First-principles data

When gaseous RuH4⁺ (doublet, rearranged, cation of: ruthenium tetrahydride) is calculated with ωB97X-D3(BJ), the net Hirshfeld charge on the Ru atom is 0.73 e, the Hirshfeld charge on each H atom is 0.07 e, the unpaired spin population on ruthenium from Hirshfeld analysis is 0.98 and the Hirshfeld ρs per H atom is 0.01. We ran ωB97X-D3(BJ) on gaseous Ru(PF3)3⁻ (doublet, anion of: tris(trifluorophosphine)ruthenium) and found that its net Hirshfeld charge on the Ru atom is -0.10 e, its least positive Hirshfeld charge on one trifluorophosphine ligand is -0.33 e, its most positive Hirshfeld charge on one trifluorophosphine ligand is -0.25 e, its unpaired spin population on ruthenium from Hirshfeld analysis is 0.68, its lowest Hirshfeld spin population on one trifluorophosphine ligand is 0.10 and its highest Hirshfeld spin population on one trifluorophosphine ligand is 0.13. When gaseous Ru(dmbd)⁻ (doublet, anion of: (2,3-dimethylbutadiene)ruthenium) is calculated with ωB97X-D3(BJ), the net Hirshfeld charge on the Ru atom is -0.31 e, the Hirshfeld charge on the 2,3-dimethylbutadiene ligand is -0.68 e, the unpaired spin population on ruthenium from Hirshfeld analysis is 0.91 and the Hirshfeld spin population on the 2,3-dimethylbutadiene ligand is 0.09. When gaseous RuCp(CO) (name: carbonyl(cyclopentadienyl)ruthenium) is calculated with ωB97X-D3(BJ), the net Hirshfeld charge on the Ru atom is 0.27 e, the Hirshfeld charge of the cyclopentadienyl ligand is -0.11 e, the Hirshfeld (stockholder) charge of bound CO is -0.16 e, the unpaired spin population on ruthenium from Hirshfeld analysis is 0.74, the Hirshfeld spin population of the cyclopentadienyl (Cp) group is 0.14 and the integrated spin density on the CO ligand (Hirshfeld partitioning) is 0.12. We ran ωB97X-D3(BJ) on gaseous RuMeCl2 (name: dichloro(methyl)ruthenium) and found that its net Hirshfeld charge on the Ru atom is 0.54 e, its Hirshfeld fragment charge of the CH3 ligand is -0.06 e, its Hirshfeld charge on each Cl atom is -0.24 e, its unpaired spin population on ruthenium from Hirshfeld analysis is 2.56, its Hirshfeld spin population of the methyl group is -0.02 and its Hirshfeld ρs per Cl atom is 0.23. When gaseous Ru(CO)(CNMe) (name: carbonyl(methyl isocyanide)ruthenium) is calculated with ωB97X-D3(BJ) (remark: a ground state's spin is unsure), the net Hirshfeld charge on the Ru atom is 0.20 e, the Hirshfeld (stockholder) charge of bound CO is -0.18 e and the Hirshfeld charge on the methyl isocyanide ligand is -0.02 e. We ran ωB97X-D3(BJ) on gaseous Ru(allyl)(CO)3⁺ (singlet, cation of: (allyl)tricarbonylruthenium) and found that its net Hirshfeld charge on the Ru atom is 0.46 e, its stockholder (Hirshfeld) charge of the coordinated allyl is 0.19 e, its lowest sum of C and O Hirshfeld charges within one carbonyl ligand is 0.11 e and its highest sum of the C and O Hirshfeld charges within one carbonyl ligand is 0.12 e. We ran ωB97X-D3(BJ) on gaseous RuCpH⁻ (doublet, anion of: (cyclopentadienyl)hydridoruthenium) (remark: a ground state's spin is unsure) and found that its net Hirshfeld charge on the Ru atom is -0.04 e, its Hirshfeld charge of the cyclopentadienyl ligand is -0.69 e, its Hirshfeld atomic charge of the terminal H on the Ru centre is -0.27 e, its unpaired spin population on ruthenium from Hirshfeld analysis is 0.86, its Hirshfeld spin population of the cyclopentadienyl (Cp) group is 0.11 and its Hirshfeld spin population of the monatomic H ligand on the central Ru is 0.02. We ran ωB97X-D3(BJ) on gaseous RuCp2⁺ (doublet, cation of: bis(cyclopentadienyl)ruthenium) and found that its net Hirshfeld charge on the Ru atom is 0.50 e, its net Hirshfeld charge per cyclopentadienyl (Cp) ligand is 0.25 e, its unpaired spin population on ruthenium from Hirshfeld analysis is 0.92 and its Hirshfeld spin population on each cyclopentadienyl ligand is 0.04. When gaseous RuClBr3 (name: tribromochlororuthenium) is calculated with ωB97X-D3(BJ), the net Hirshfeld charge on the Ru atom is 0.41 e, the net Hirshfeld charge on the Cl atom is -0.13 e and the Hirshfeld charge on each Br atom is -0.09 e. We ran ωB97X-D3(BJ) on gaseous Ru(OAc)⁻ (quintet, anion of: (acetato)ruthenium) and found that its net Hirshfeld charge on the Ru atom is -0.36 e, its Hirshfeld charge on the acetato ligand is -0.64 e, its unpaired spin population on ruthenium from Hirshfeld analysis is 3.86 and its Hirshfeld spin population on the acetato ligand is 0.14. We ran ωB97X-D3(BJ) on gaseous RuI(CO)4⁻ (singlet, anion of: tetracarbonyliodoruthenium) and found that its net Hirshfeld charge on the Ru atom is 0.11 e, its net Hirshfeld charge on the I atom is -0.44 e, its lowest sum of C and O Hirshfeld charges within one carbonyl ligand is -0.23 e and its highest sum of the C and O Hirshfeld charges within one carbonyl ligand is -0.11 e. When gaseous Ru(N2) (name: (dinitrogen)ruthenium) is calculated with ωB97X-D3(BJ), the net Hirshfeld charge on the Ru atom is 0.15 e, the Hirshfeld charge on the dinitrogen ligand is -0.15 e, the unpaired spin population on ruthenium from Hirshfeld analysis is 2.02 and the Hirshfeld spin population on the dinitrogen ligand is -0.02. We ran ωB97X-D3(BJ) on gaseous Ru(acac)(cod) (name: (acetylacetonato)(1,5-cyclooctadiene)ruthenium) and found that its net Hirshfeld charge on the Ru atom is 0.45 e, its Hirshfeld charge on the 2,4-pentanedionato ligand is -0.26 e, its Hirshfeld charge on the 1,5-cyclooctadiene ligand is -0.19 e, its unpaired spin population on ruthenium from Hirshfeld analysis is 0.96, its Hirshfeld spin population on the acetylacetonato ligand is 0.02 and its Hirshfeld spin population on the 1,5-cyclooctadiene ligand is 0.02. We ran ωB97X-D3(BJ) on gaseous Ru(OMe)2⁻ (quartet, anion of: dimethoxoruthenium) and found that its net Hirshfeld charge on the Ru atom is 0.00 e, its Hirshfeld fragment charge of each methoxido ligand is -0.50 e, its unpaired spin population on ruthenium from Hirshfeld analysis is 2.70 and its Hirshfeld spin population ρs of each OCH₃ ligand is 0.15. When gaseous Ru(O2CH)⁻ (quintet, anion of: (formato)ruthenium) is calculated with ωB97X-D3(BJ), the net Hirshfeld charge on the Ru atom is -0.35 e, the Hirshfeld charge on the formato ligand is -0.65 e, the unpaired spin population on ruthenium from Hirshfeld analysis is 3.86 and the Hirshfeld spin population on the formato ligand is 0.14.